First-principles data

Q: What does r2SCAN ΔSCF give for an O atom (neighbours Ga at 1.89 Å (which has 4 O), Zn at 1.95 Å (4 O), In at 2.18 Å (5 O), Zn at 2.21 Å (4 O); 2.48 Å from the defect) at an O vacancy holding one H (charge +1; as H on metal; the missing O was bonded to 1 Ga and 2 Zn; nearest metals Zn at 2.1 Å, Ga at 2.2 Å, Zn at 2.5 Å, Zn at 3.3 Å and Ga at 3.8 Å) in low-density non-crystalline InGaZnO4 (mass density 5.53 g/cm³) (remark: not checked against measurements; a learned potential made the glass; includes a lasting rearrangement of the glass; without the cell's charged background, about 0.2 eV higher per unit of positive charge)?
A: The O 1s chemical shift in binding energy, referenced to the average of all O sites in the defect-free film is 0.65 eV.